First-principles data

Q: What does HSE06 give for Hf substituting for In next to an In vacancy in c-indium oxide (charge -1, spin 1/2, on the In site with 6 O at a mean 2.18 Å and the In site with 6 O at a mean 2.19 Å, about C1 symmetry, nucleus: In with 6 O at 2.12 to 2.22 Å, 2.16 Å from the atom with the most spin) (remark: this charge is never the stable one; the isotropic part lacks core polarization)?
A: The indium-115 isotropic HFC constant is -120 MHz and the anisotropic ¹¹⁵In hyperfine interaction constant b (A∥ = a + 2b) is -2.09 MHz.

Task: estimate the r2SCAN on HSE06 geometries result for Li substituting for Zn next to Mg substituting for Zn in IGZO (P2/m, #10) (Ga and Zn ordered in rows, charge +1, spin 1, about Cs symmetry, nucleus: In with 6 O at 2.15 to 2.26 Å, 3.1 Å from the atom with the most spin, mean of 2 alike) (remark: the isotropic part lacks core polarization).
Answer: indium-115 isotropic HFC constant -18.4 MHz and anisotropic ¹¹⁵In hyperfine interaction constant b (A∥ = a + 2b) -0.43 MHz

Q: What does DD-PBE0 on HSE06 geometries give for C substituting for P next to a P vacancy in cubic indium phosphide (F-43m, #216) (charge +1, spin 1/2, about Cs symmetry, nucleus: In with 4 P at 2.55 to 2.60 Å, 8.4 Å from the atom with the most spin, mean of 2 alike) (remark: this charge is never the stable one; rough, as it's sensitive to the k-mesh; the isotropic part lacks core polarization)?
A: The indium-115 isotropic HFC constant is 35.1 MHz and the anisotropic ¹¹⁵In hyperfine interaction constant b (A∥ = a + 2b) is 1.70 MHz.